Crystal & Symmetry & System & Functional & Remark & Result \\
\hline
WVN2 & Imm2, no. 44 & - & PET-OMat-S (machine-learned potential) & - & shear modulus (Hill average) 212.4 GPa; Young's modulus (Hill average) 533.8 GPa; Poisson's ratio (Hill average) 0.257; longitudinal speed of sound in a polycrystal 7.518 km/s; transverse speed of sound in a polycrystal 4.302 km/s; elastic Debye temperature 671.8 K \\
Mn2Fe3PdNi4 & P4mm, no. 99 & - & LDA & doubtful: it includes the strain energy of another functional's geometry & energy of formation 0.14 eV per atom \\
Hf3Nb3C5 & Cm, no. 8 & - & PBE & - & energy of formation -0.85 eV per atom \\
GeSi3 & P3m1, no. 156 & - & GFN1-xTB (tight binding) & - & hole mass (harmonic mean over directions) 0.317 m_e \\
Nb4C3N & Fmm2, no. 42 & - & PBE & - & volume 11.4 Å³ per atom \\
YCo4Sb2 & P42/mnm, no. 136 & - & PBE & - & energy of formation -0.23 eV per atom \\
Zn2SbBr & R3m, no. 160 & - & PBE+D3(BJ) & - & density of states within about 0.2 eV of the Fermi level 0.138 states/eV per atom \\
Al3B3N4P2 & P3m1, no. 156 & - & LDA & - & computed band gap 0.00 eV \\
Al2SeS & P3m1 & - & PBE+D3(BJ) & - & shear modulus (Hill average) 19.78 GPa; Young's modulus (Hill average) 49.32 GPa; elastic constant C11 101.6 GPa; elastic constant C12 27.56 GPa; elastic constant C13 10.05 GPa \\
InAlS3 & R32, no. 155 & - & HSE06@PBE & - & computed smallest direct gap 2.756 eV \\
NiCoN2Cl2 & Amm2, no. 38 & - & LDA & not the ground state & density of states within about 0.2 eV of the Fermi level 0.574 states/eV per atom; spin polarisation near the Fermi level -0.67 %; largest spin moment on one atom 0.431 μB \\
TiWCP & P-6m2, no. 187 & +1% uniaxial strain along [0001] & PET-MAD-S 1.6 (machine-learned potential) & - & volume 12.5 Å³ per atom \\